DFT results

rhombohedral YTa3Al8 (space group R3m), using the YZr3Al8 cell parameters
functional: r2SCAN
mean distance to the nearest neighbour: 2.746 Å
mean distance from the Ta site to its 16 nearest neighbours: 3.163 Å

monoclinic In2SbGaAlAs5 (space group Cm), +4.5% strain along [001], no Poisson relaxation
functional: r2SCAN
mean distance to the nearest neighbour: 2.550 Å
shortest distance from Al to its first shell of neighbours: 2.467 Å
longest distance from Al to its first shell of neighbours: 2.548 Å

Y2TiIn2 (space group Immm), on the lattice of Y2ScIn2
functional: r2SCAN
mean distance to the nearest neighbour: 3.049 Å
mean distance from the Ti site to its 4 nearest neighbours: 2.910 Å

rhombohedral Cd2Zn3Se5 (space group R3m), using the Mg2Zn3Se5 cell parameters
functional: r2SCAN
mean distance to the nearest neighbour: 2.472 Å
mean distance from the Cd site to its 4 nearest neighbours: 2.582 Å